DFT results

DFT-HSE06 predicts that S on C's site next to interstitial C in 4H-SiC (space group P63mc) (on the quasi-cubic site of C, net spin 1 μB at charge +3 and 0 μB at charge +2, in a metastable form at charge +2) (remark: the pair isn't bound at some charges; such values missed their lab check) has a relaxation energy (charge +3, from the geometry of charge +2) of 0.80 eV, a Huang Rhys factor (charge +3, from the geometry of charge +2) of 21, an effective phonon energy (charge +3, along the +3/+2 configuration coordinate) of 35 meV, a relaxation energy (charge +2, from the geometry of charge +3) of 0.68 eV, a Huang Rhys factor (charge +2, from the geometry of charge +3) of 13 and an effective phonon energy (charge +2, along the +3/+2 configuration coordinate) of 50 meV.
rev-vdW-DF2 gives the band of the rock of CH3 bonded to Si (the lower in wavenumber of 2 such; 3 modes per cell) at the reacting site after the step SiMe3* → SiMe2* + Me* (earlier: SiMe3(NMe2) dissociates at its bond to NMe2) on Al(111) (clean) (1.1 nm² cell) (remark: such values missed their lab check in r2SCAN+rVV10; the product may have lower forms) a harmonic wavenumber (intensity-weighted mean) of 740 cm-1.
PBEsol on rescaled r2SCAN geometries predicts that Nᵢ migration in trigonal W₂C (space group #162) (at rest N takes a site of C and pushes that atom out) (remark: not checked against measurements; the lowest interstitial has a host atom off its site, which may take a high barrier to reach; in the undisturbed crystal it would dissolve less, bind to vacancies more strongly and perhaps move faster; reaching this path from the most stable site may cost more) has a migration barrier for diffusion within the (001) plane (without zero-point energy) of 1.28 eV and a migration barrier for diffusion within the (001) plane (with zero-point energy from r2SCAN) of 1.26 eV.
DFT-r2SCAN predicts that an N vacancy near the interface of SiO2 on the polar faces of GaN (5.9 Å into the GaN from interface 2, the N face, (000-1), of GaN against SiO2, at a site bonded to 4 Ga) (remark: one site in one model; shallow levels aren't counted) has a stable charge with the Fermi level at the VBM of GaN of 1 e and a stable charge with the Fermi level at the CBM of GaN of 0.00 e.
r2SCAN+rVV10 gives adsorbed Bi cluster of size n = 4 on Ir(111) (unreacted with the surface) (remark: this method missed its lab check) an energy of the heaped or upright form less the flat-lying form of 3.24 eV.
DFT-r2SCAN gives an O atom (bonded to 3 Ga; 2.82 Å from the defect) at an O vacancy holding one H (charge -1; as H on metal; the missing O was bonded to 3 Ga; nearest metals Ga at 1.6 Å, Ga at 1.7 Å, Ga at 2.1 Å, Ga at 3.2 Å and Ga at 3.6 Å) in amorphous Ga-Zn mixed oxide with a molar Ga-to-Zn ratio of 5:1 (remark: not checked against measurements; a learned potential made the glass; metals trap two of the electrons; without the cell's charged background, about 0.2 eV higher per unit of positive charge; with the core hole its sign may differ) an initial-state O 1s binding-energy shift (relative to its element's mean in the defect-free film) of -0.36 eV and an initial-state O 1s binding-energy shift (relative to the same atom without the defect) of -0.17 eV.
r2SCAN-D4//ωB97X-D3(BJ) predicts that the reactant complex of the gas-phase ligand exchange RhCl(PF3)2 + SiH2I2 → RhI(PF3)2 + SiH2ClI (singlet) (remark: not checked against measurements) has an enthalpy at 298 K relative to the separated reactants of -84.3 kJ/mol.
HSE06 on r2SCAN+rVV10 geometries gives the layered Ruddlesden-Popper perovskite Sr₄Hf₃O₁₀ ((001) film at 0% biaxial strain, space group P21/c) (remark: not checked against measurements; the Ruddlesden-Popper cell can't hold tilts that may lower it) a theoretical band gap of 5.83 eV.
DFT-HSE06 predicts that Pd on Ga's site in zinc-blende GaP (space group F-43m) (charge 0, spin 3/2, about Td symmetry, nucleus: Ga with 4 P at 2.36 Å, 7.7 Å from the atom with the most spin, mean of 12 alike) (remark: the ground state is unsure; the isotropic part lacks core polarization) has a principal ⁶⁹Ga hyperfine value (smallest in size) of 2.90 MHz, a principal ⁶⁹Ga hyperfine value (middle in size) of 2.94 MHz and a principal ⁶⁹Ga hyperfine value (largest in size) of 4.49 MHz.
B3LYP-D4/C-PCM predicts that the intermediate in the aqueous oxidation of the Si-H bond of Si(SiH3)F2-H (a cluster model of silicon) by H2O2 with HF (3 further explicit waters, etchant at 1 mol/L, its parts already together, multistep oxidation; at this point: adduct) has a Si-H distance (bond to the leaving group) of 1.487 Å, a Si-O distance (new bond) of 1.840 Å and an angle between the new bond and the bond to the leaving group of 82 degrees.
LAK on r2SCAN geometries gives an In atom (bonded to 6 O; to 5 O without the defect; 2.77 Å from the defect) at an O vacancy (charge +2; the missing O was bonded to 2 Ga; nearest metals Ga at 1.9 Å, Ga at 2.7 Å, Ga at 2.8 Å, In at 2.8 Å and Ga at 3.1 Å) in amorphous In-Ga oxide (In:Ga = 1:2) (remark: such values missed their lab check, which had only other elements; a learned potential made the glass) a quadrupole coupling C_Q of ¹¹⁵In of 116 MHz.
DFT-PBEsol gives the band of the antisymmetric Si-O stretch of O bonded to two Si (one mode per cell) at the reacting site after the step O-SiMe3* + SiCl4 → O-SiCl3* + SiMe3Cl (earlier: SiMe3(NMe2) binds at O-H and loses NMe2 as HNMe2) on SiO₂(101) (α-cristobalite, 4.9 single silanols/nm²) (1.6 nm² cell) (remark: not checked against measurements; the product may have lower forms; rough, from few k-points) an infrared intensity (per cell, summed over both in-plane directions) of 19 km/mol.
rev-vdW-DF2 predicts that the band of the antisymmetric Ge-H stretch of GeH2 bonded to Ge (one mode per cell) at the reacting site after the step Ge2H6(g) → Ge2H5* + H* (at neighbouring atoms of two dimers in one row (bare Si and bare Ge)) on clean 2×1-reconstructed Si(001) surface (2.4 nm² cell) (remark: the product may have lower forms) has a harmonic wavenumber of 2089 cm-1.
DFT-r2SCAN gives a complex of a phosphorus dopant on a selenium site and a molybdenum dopant on a tungsten site in 2H-WSe₂ (2H polytype, at the measured lattice, charge -1) (remark: such values missed their lab check, which had only other elements) an initial-state W 4f binding-energy shift from the perfect crystal (one atom 4.2 Å from the defect's centre) of -0.32 eV.
DD-r2SCAN gives a complex of an interstitial hydrogen atom and an iron dopant on a gallium site in wurtzite GaN (space group #186) (net spin 5 μB at charge +1 and 4 μB at charge 0, in a metastable form at charge 0) a mass-weighted displacement ΔQ between the charge states (+1/0) of 2.90 amu^½ Å and a largest displacement of an atom between the charge states (+1/0) of 0.30 Å.
DFT-r2SCAN predicts that As-doped Σ3 (111)[11̄0] symmetric tilt grain boundary in bcc Mo (one solute atom per 0.69 nm²) (remark: only its sign was checked against measurements) has a Rice-Wang change in the work of separation per solute atom (negative if embrittling) (solute left where the cleavage finds it) of -0.25 eV and a change in the work of separation per area (solute left where the cleavage finds it) of -0.06 J/m².
harmonic transition-state theory on r2SCAN+rVV10//rev-vdW-DF2 gives the Mo₃Si(110) surface reaction SiH₃N(CH₃)₂* → SiH₂N(CH₃)₂* + H* (Si-terminated slab, 8.9 at./nm² of preadsorbed Si) (1.35 nm² cell) (remark: the same calculation in rev-vdW-DF2 missed its lab check on clean surfaces' barriers; may be too fast, as any rise to the separated fragments isn't counted) a log10 of the forward rate constant in s⁻¹ (200 °C) of 8.5, a log10 of the forward rate constant in s⁻¹ (300 °C) of 9.1, a log10 of the forward rate constant in s⁻¹ (400 °C) of 9.6 and a log10 of the reaction probability per collision from the gas (300 °C) of -0.2.
PW6B95-D3(BJ)//ωB97X-D3(BJ) gives the gas-phase abstraction TiCpCl3 + SiCl3 → TiCpCl2 + SiCl4 (remark: the same calculation in ωB97M-V missed its lab check on activation energies) an activation enthalpy at 298 K (from separated reactants, doublet path) of -25.7 kJ/mol.
DFT-PBEsol predicts that an F interstitial at the Σ11 (113)/[11̄0] symmetric tilt GB in NiSi₂ (fluorite structure) (one solute atom per 0.72 nm²) (remark: not checked against measurements; the cut leaves faces that lie above the crystal's plain ones) has a Rice-Wang change in the work of separation per solute atom (negative if embrittling) (solute at its most stable site on either fracture surface) of -1.02 eV.
PBEsol on r2SCAN+rVV10 geometries predicts that a polar o-phase (Pca21) ZrO₂ (001) film with 6 layers of metal ions and vacuum on both sides (polar axis c, 1×2 cell, with 2 × (OH⁻ added on the positive face and H⁺ added on the negative face), doped with 2 Nd for Zr and 1 O vacancy per 53 Å² cell, dopants in the outermost cation layer at the polarization's negative face) (remark: not checked against measurements) has a solution energy (taking up hexagonal Nd2O3 and giving off monoclinic ZrO2) of -0.540 eV per Nd.
PBEsol on rescaled r2SCAN geometries gives a freestanding nanowire (growth direction [001], diameter 0.63 nm) of tetragonal Pt₂Si (space group #139) (12 atoms per repeat, as Pt8Si4) a density of states at the Fermi level of 0.788 states/(eV atom).
RPBE//rev-vdW-DF2 gives the reaction Al(EtCp)(CH3)2* → Al(EtCp)(CH3)* + CH3* on Al-terminated NiAl(100) (remark: this method puts whole depositions too far uphill; an adsorbate's ring lies on the surface, and has nearly left its metal) a reaction energy (each species adsorbed separately) of -0.38 eV.
DFT-PBEsol gives vacancies created by randomly removing Pt atoms in cubic PtAl₂ (space group #225) (5.8 per 100 lattice sites, or 17% of the Pt sites) a shortest distance from Pt to the nearest Pt of 3.91 Å, a shortest distance from Pt to the nearest Al of 2.48 Å and a shortest distance from Al to the nearest Al of 2.64 Å.
PBEsol ΔSCF on HSE06 geometries predicts that an Al atom (bonded to 4 O at 1.76 to 1.95 Å and 1 Zr at 3.20 Å; 1.8 Å from the defect's centre; 1.0 Å into the amorphous Al2O3 from the interface) at an O vacancy (charge +1; spin moment 1 μB; 0.5 Å into the amorphous Al2O3 from the interface) in a stack of all-amorphous ZrO₂-on-Al₂O₃ stack (remark: atoms' shifts narrowly missed their lab check; one small model of the interface; the mean of any spin-split line; includes a move of the unpaired electrons, which photoemission may not show; the frozen core made Al's shifts 12% off in test molecules) has a core-level Al 2p binding-energy shift (relative to the same atom without the defect) of -0.39 eV.